Computed values

- SiHBr* → SiH* + Br* on the Si-terminated NbSi$_{2}$(10$\bar{1}$2) surface: RPBE//rev-vdW-DF2 (remark: an earlier saddle may be higher) activation barrier relative to the adsorbed reactant 0.55 eV
- the reaction Ru(C2H5)Cp(CO)2* → Ru(cyclo[CCHCHCHCH])(C2H5)(CO)2* + H* on Ru(0001) precovered with 3.1 C2H5 per nm², 1.59 nm² cell: optB88-vdW//rev-vdW-DF2 (remark: the same calculation in rev-vdW-DF2 missed its lab check on clean surfaces' barriers) activation barrier relative to the adsorbed reactant 0.67 eV, transition-state energy referenced to the vapour-phase reactant -2.08 eV, ΔE$_{a}$,app (covered − clean), with gas-phase reference states 0.26 eV
- surface reaction HCOOH_ads → HCOO_ads + H_ads on Mo(110) with 10.7 × 10¹⁴ cm⁻² of preadsorbed O, simulation cell of 1.12 nm² in the surface plane: RPBE//rev-vdW-DF2 (remark: the layer rearranges into a lower form than its reference; the layer has a lower arrangement that the search missed; counts from the reactant's rearranged layer; the top may be too high, as its layer is in a higher form than the reactant's) activation barrier relative to the adsorbed reactant 1.04 eV, E$_{a}$,rev (from separately adsorbed products) 2.03 eV
- decomposition of adsorbed cyclo[C(CH$_{2}$CH$_{3}$)(SiI$_{2}$)CHCHCHCH] to adsorbed cyclo[C(CH$_{2}$CH$_{3}$)(SiI)CHCHCHCH] and adsorbed I on Si-terminated IrSi(011) (cell axes b < a < c): rev-vdW-DF2 (remark: this method missed its lab check) activation barrier relative to the adsorbed reactant 0.14 eV
- the reaction C2H4* → CH2CH* + H* on Si-terminated hexagonal MoSi2(10-11): rev-vdW-DF2 (remark: this method missed its lab check) activation barrier relative to the adsorbed reactant 0.75 eV, transition-state energy referenced to the vapour-phase reactant -0.69 eV
- CCCCC* → CCCC* + C* on Si-terminated PtSi(011) (b < a < c setting): optB88-vdW//rev-vdW-DF2 (remark: the same calculation in rev-vdW-DF2 missed its lab check; a much lower path may exist) activation barrier relative to the adsorbed reactant 2.28 eV
- reaction Al(acac)Cl* → Al(acac)* + Cl* on Al-terminated θ-CuAl2(001), acac: acetylacetonate: optB88-vdW//rev-vdW-DF2 (remark: the same calculation in rev-vdW-DF2 missed its lab check; the surface itself rearranges) activation barrier relative to the adsorbed reactant 1.00 eV
- reaction SiCl2CH3* → SiClCH3* + Cl* on Si-terminated ZrSi2(021) (axes c < a < b): RPBE//rev-vdW-DF2 (remark: the barrier may be too low, as DFT didn't follow the whole path) activation barrier relative to the adsorbed reactant 0.59 eV
- dissociation of adsorbed Al(CH$_{3}$)$_{2}$F into adsorbed Al(CH$_{3}$)$_{2}$ and F on Rh(111): RPBE//rev-vdW-DF2 activation barrier relative to the adsorbed reactant 1.32 eV, transition-state energy referenced to the vapour-phase reactant 0.61 eV
- the reaction WCl2* → WCl* + Cl* on W(110): RPBE//rev-vdW-DF2 activation barrier relative to the adsorbed reactant 0.79 eV
- the reaction CH4* → CH3* + H* on Cu(111): RPBE//rev-vdW-DF2 activation barrier relative to the adsorbed reactant 1.83 eV, transition-state energy referenced to the vapour-phase reactant 1.91 eV
- CN(a) → C(a) + N(a) over the Al/Co-terminated CoAl(110) facet: r²SCAN+rVV10//rev-vdW-DF2 (remark: the same calculation in rev-vdW-DF2 missed its lab check; the slab's lower magnetic state isn't used) activation barrier relative to the adsorbed reactant 2.08 eV
- the reaction Al(CH3)I* → AlI* + CH3* on Al-terminated γ-TiAl(110): r²SCAN+rVV10//rev-vdW-DF2 (remark: the same calculation in rev-vdW-DF2 missed its lab check; the slab's lower magnetic state isn't used) activation barrier relative to the adsorbed reactant 0.41 eV
- the reaction Mo(HCl)(NH2)Cl* → Mo(NH2)Cl* + HCl* on Mo/N-terminated β-Mo2N(001): optB88-vdW//rev-vdW-DF2 (remark: the same calculation in rev-vdW-DF2 missed its lab check; only an estimate, as no saddle converged) activation barrier relative to the adsorbed reactant 0.19 eV
- Cl abstraction from adsorbed SiCl$_{3}$OC(CH$_{3}$)(CHC(CH$_{3}$)(O)), giving SiCl$_{2}$OC(CH$_{3}$)(CHC(CH$_{3}$)(O))* + Cl*, on Si-terminated NiSi$_{2}$(111): rev-vdW-DF2 (remark: this method missed its lab check; a lower, chelated state may have been missed) activation barrier relative to the adsorbed reactant 0.92 eV
- HCO* → CO* + H* on the Al-terminated RuAl(100) surface: r²SCAN+rVV10//rev-vdW-DF2 (remark: the same calculation in rev-vdW-DF2 missed its lab check) activation barrier relative to the adsorbed reactant 0.71 eV
- surface reaction cyclo[CH(SiH$_{3}$)CHCHCHCH](ads) → Cp(ads) + SiH$_{3}$(ads) on Si-terminated TiSi(210) (b < c < a setting): rev-vdW-DF2 (remark: this method missed its lab check) activation barrier relative to the adsorbed reactant 0.43 eV, transition-state energy referenced to the vapour-phase reactant -1.28 eV
- the reaction Ni(CH3C(O)CHC(CH2)O)(acac)* → Ni(acac)* + CH3C(O)CHC(CH2)O* on Ni(111), acac: acetylacetonate: optB88-vdW//rev-vdW-DF2 (remark: the same calculation in rev-vdW-DF2 missed its lab check) activation barrier relative to the adsorbed reactant 0.96 eV
- reaction iPr-dad* → CH3CH(CH3)NCHCHNC(CH3)CH3* + H* on Al/Ni-terminated NiAl(110), iPr-dad: 1,4-diisopropyl-1,4-diazabutadiene: RPBE//rev-vdW-DF2 activation barrier relative to the adsorbed reactant 0.92 eV, transition-state energy referenced to the vapour-phase reactant 0.93 eV
- the reaction CoH(PF3)* → CoH* + PF3* on Co(0001): RPBE//rev-vdW-DF2 (remark: a ligand is bound by another atom than usual) activation barrier relative to the adsorbed reactant 0.47 eV
- reaction CH3OH* → CH3* + OH* on Ir(111) precovered with 1.9 (EtCp) per nm², simulation cell of 1.61 nm² in the surface plane: RPBE//rev-vdW-DF2 (remark: the reactant is unbound in this method, so this means little) activation barrier relative to the adsorbed reactant 2.33 eV
- reaction COH* → OH* + C* on N-terminated ε-TaN(10-11): r²SCAN+rVV10//rev-vdW-DF2 (remark: the same calculation in rev-vdW-DF2 missed its lab check) activation barrier relative to the adsorbed reactant 0.78 eV
- SiCl$_{2}$I$_{2}$* → SiCl$_{2}$I* + I* on the Si-terminated tetragonal WSi$_{2}$(112) surface: r²SCAN+rVV10//rev-vdW-DF2 (remark: the same calculation in rev-vdW-DF2 missed its lab check; an adsorbate has partly split) activation barrier relative to the adsorbed reactant 0.01 eV
- Ti(CH$_{2}$)(CH$_{3}$)* → Ti(CH$_{3}$)* + CH$_{2}$* on N/Ti-terminated TiN(100): rev-vdW-DF2 (remark: this method missed its lab check) activation barrier relative to the adsorbed reactant 1.95 eV